Simulation summary

DD-PBE0 on r2SCAN geometries predicts that La_i in amorphous Si₃N₄ (charge +3, Fermi level at the gap centre, ⟨lowest-energy site⟩ averaged over the simulation cells) (remark: not checked against measurements; a learned potential made the glass; the guest binds to a flaw of the glass in some cells) has a dissolution energy with respect to a free La atom of -4.94 eV.

r2SCAN gives substitutional ruthenium on the tantalum site in tantalum disilicide [#180] (remark: not checked against measurements) an E_sol(Ru), μ_Ru = E_bulk(Ru), μ_Ta = E_bulk(Ta) of 0.77 eV.

DD-PBE0 on r2SCAN geometries predicts that an extra Tl atom in organosilicate glass (SiCOH) with CH2 as a quarter of its bridges (charge 0, mean over cells' lowest sites) (remark: not checked against measurements; the glass is a bond-switching model) has a dissolution energy with respect to a free Tl atom of -0.12 eV.

r2SCAN+rVV10 on r2SCAN geometries gives Cu_i in amorphous Hf₂Si₂O₅N₂ (charge state 0, ground-state site in each structural model, averaged over models) (remark: not checked against measurements; a learned potential made the glass; charge or spin leaves the guest in some cells) a solution energy referenced to bulk Cu of 1.86 eV and a dissolution energy with respect to a free Cu atom of -2.27 eV.

HSE06 on r2SCAN geometries gives an extra Ga atom in hydrogenated amorphous silicon nitride (SiN:H) with 20% H (charge +1, Fermi level at mid-gap, mean over cells' lowest sites) (remark: not checked against measurements; the glass is a bond-switching model; the guest binds to a flaw of the glass in some cells) a dissolution energy with respect to a free Ga atom of -1.54 eV.

PBE0-D3(BJ) on r2SCAN+rVV10 geometries predicts that one CO molecule in densified form of amorphous SiO₂ (energetically preferred site in one glass model, centered 2.42 Å from the nearest atom of the unperturbed network, closest approach C–O at 2.60 Å) (remark: not checked against measurements; the glass is a bond-switching model) has a solution energy (relative to the free gas, negative if bound) of 0.28 eV.

r2SCAN predicts that the V_Ir–O complex in IrAl [#221] (4 Al and 1 Ir around the O atom, energy to form the vacancy counted, O₂ gas as the O source, removed Ir placed in a pure Ir reservoir) (remark: not checked against measurements; the real crystal is probably full of vacancies, unlike this ideal one) has an energy of solution ΔE_sol (ZPE not included) of -1.05 eV and a solution energy E_sol including zero-point energy of -1.03 eV.

PBEsol on r2SCAN geometries gives Ru_i in amorphous Si₂N₂O (charge +2, Fermi level at the gap centre, ⟨lowest-energy site⟩ averaged over the simulation cells) (remark: not checked against measurements; a learned potential made the glass; the guest binds to a flaw of the glass in some cells; this method may prefer other sites) a solution energy referenced to bulk Ru of 5.01 eV and a dissolution energy with respect to a free Ru atom of -2.76 eV.

RPBE on rescaled r2SCAN geometries predicts that the V_Ti–O complex in dititanium nitride [#136] (O neighboring 5 Ti and 2 N, vacancy creation included, reference states: O₂(g) for added O, elemental titanium for removed Ti) (remark: not checked against measurements) has an energy of solution ΔE_sol (ZPE not included) of -0.48 eV and a dissolution energy with r2SCAN zero-point correction of -0.45 eV.

RPBE on r2SCAN geometries gives substitutional ruthenium on the nitrogen site in Ti₂AlN [#194] (remark: not checked against measurements) a dissolution energy of Ru with bulk Ru and N₂ as reference states of 7.01 eV.

RPBE on rescaled r2SCAN geometries predicts that the V_Si–He complex in nickel monosilicide [#62] (He adjacent to 6 Ni and 4 Si, E_f(vacancy) included, reference states: He gas for the solute, pure Si for the removed atom) (remark: not checked against measurements) has an energy of solution ΔE_sol (ZPE not included) of 3.09 eV and a dissolution energy with r2SCAN zero-point correction of 3.17 eV.

DD-PBE0 on r2SCAN geometries predicts that Al_i in amorphous MgAl₂O₄ (charge +1, Fermi level at the gap centre, ⟨lowest-energy site⟩ averaged over the simulation cells) (remark: not checked against measurements; a learned potential made the glass) has a dissolution energy with respect to a free Al atom of -3.21 eV.